At the r2SCAN+U and HSE06 level, CaCrO₁₂P₃Ti (space group R3c, no. 161) shows a static dielectric constant of 10.